Simulation summary

BaCr2O4 (Pmmn) was studied in Boltzmann equation in r²SCAN+U (remark: without scattering by spins), where its lattice thermal conductivity anisotropy κ_max/κ_min at 600 K (r2SCAN+U, BTE) equals 2.64, its lattice thermal conductivity along the least conductive direction at 600 K (BTE, r2SCAN+U) equals 3.66 W/m-K and its average κ_lat (r2SCAN+U, 600 K) equals 7.50 W/m-K.